First-principles data

MgTiO3, (0001) film, about 9 Å thick, with Si for the outermost Ti by rev-vdW-DF2 → E_vac − E_VBM 7.48 eV